wurtzite aluminum nitride [P63mc, hexagonal], N vacancy defect paired with Hf substituting for Al, charge 0, spin 1, about Cs symmetry, nucleus: Al with 3 N at 1.89 to 1.92 Å, 2.84 Å from the atom with the most spin by DD-PBE0 on HSE06 geometries (remark: the isotropic part lacks core polarization) → ²⁷Al isotropic hyperfine coupling constant 82.6 MHz, ²⁷Al anisotropic hyperfine constant b (A∥ = a + 2b) 8.10 MHz
alpha-Al2O3 [R-3c], Rh on Al's site, charge +1, spin 1/2, about C1 symmetry, nucleus: Al with 6 O at 1.82 to 2.05 Å, 2.7 Å from the atom with the most spin by HSE06 (remark: the isotropic part lacks core polarization) → ²⁷Al isotropic hyperfine coupling constant 6.50 MHz, ²⁷Al anisotropic hyperfine constant b (A∥ = a + 2b) 1.33 MHz